Ga4Pt3IrY2 [P-4m2, #115] by r²SCAN → field gradient Vzz (Ir) 7.50 ×10²¹ V/m², field gradient's asymmetry (Ir) 0.00, quadrupole coupling size (Ir) 148 MHz, highest NQR line (Ir) 74.0 MHz
InAuAg14 [Amm2, #38] by r²SCAN → field gradient Vzz (Au) -4.67 ×10²¹ V/m², field gradient's asymmetry (Au) 0.10, quadrupole coupling size (Au) 61.8 MHz, highest NQR line (Au) 30.9 MHz
Pt3RhMg2Si4 [P-4m2, #115] by r²SCAN → field gradient Vzz (Rh) 2.12 ×10²¹ V/m²
MgYCa [P4/nmm, #129] by r²SCAN → field gradient Vzz (Ca) -0.73 ×10²¹ V/m², field gradient's asymmetry (Ca) 0.00, quadrupole coupling size (Ca) 0.721 MHz, highest NQR line (Ca) 0.154 MHz, field gradient Vzz (Y) 3.36 ×10²¹ V/m², field gradient's asymmetry (Y) 0.00
BaSrCa2Zn [P4/mmm] by r²SCAN → field gradient Vzz (Ba) -1.31 ×10²¹ V/m², field gradient's asymmetry (Ba) 0.00, quadrupole coupling size (Ba) 7.50 MHz, highest NQR line (Ba) 3.75 MHz
Ir2MgSi2 [I4/mmm, #139] by r²SCAN → field gradient Vzz (Ir) -33.6 ×10²¹ V/m², field gradient's asymmetry (Ir) 0.00
La2ScNiIr2Sn3 [Amm2] by r²SCAN → field gradient Vzz (Ir) 32.5 ×10²¹ V/m², field gradient's asymmetry (Ir) 0.93, quadrupole coupling size (Ir) 642 MHz, highest NQR line (Ir) 364 MHz
CoNiPdPt [I-4m2] by r²SCAN → field gradient Vzz (Pt) 5.74 ×10²¹ V/m², field gradient's asymmetry (Pt) 0.00
IrNi12Ge3 [P4/mmm, #123] by r²SCAN → field gradient Vzz (Ir) -5.22 ×10²¹ V/m², field gradient's asymmetry (Ir) 0.00, quadrupole coupling size (Ir) 103 MHz, highest NQR line (Ir) 51.5 MHz
PtSr6Sb2 [P-62m, #189] by r2SCAN+rVV10 → field gradient Vzz (Pt) 16.7 ×10²¹ V/m², field gradient's asymmetry (Pt) 0.00, field gradient Vzz (Sb) -0.18 ×10²¹ V/m², quadrupole coupling size (Sb) 2.41 MHz, highest NQR line (Sb) 0.724 MHz
AuAg4Ba10 [R-3m, #166] by r²SCAN → field gradient Vzz (Au) 6.57 ×10²¹ V/m², field gradient's asymmetry (Au) 0.00, quadrupole coupling size (Au) 86.9 MHz, highest NQR line (Au) 43.4 MHz
PtNi5 [P4/mmm, #123] by r²SCAN → field gradient Vzz (Pt) 8.76 ×10²¹ V/m², field gradient's asymmetry (Pt) 0.00
AuScSnTe3 [Cmcm] by r2SCAN+rVV10 → field gradient Vzz (Au) 2.64 ×10²¹ V/m², field gradient's asymmetry (Au) 0.58, quadrupole coupling size (Au) 34.9 MHz, highest NQR line (Au) 18.4 MHz
Zr6NiAu2 [P-62m] by r²SCAN → field gradient Vzz (Au) 32.8 ×10²¹ V/m², field gradient's asymmetry (Au) 0.00
IrFe3Zr2 [R-3m, #166] by r²SCAN → field gradient Vzz (Ir) -19.8 ×10²¹ V/m², field gradient's asymmetry (Ir) 0.00, quadrupole coupling size (Ir) 390 MHz, highest NQR line (Ir) 195 MHz
AuMn4GeN2 [P-6m2, #187] by r²SCAN → field gradient Vzz (Au) -7.36 ×10²¹ V/m², field gradient's asymmetry (Au) 0.71, quadrupole coupling size (Au) 97.3 MHz, highest NQR line (Au) 52.6 MHz